Calculated properties

reaction MoCp(CO)2* → Mo(CO)2* + (Cp)* on Mo(110)
functional: RPBE//rev-vdW-DF2
remark: a much lower path may exist; DFT didn't follow the whole path
activation energy (Ea) relative to the adsorbed reactant state: 2.12 eV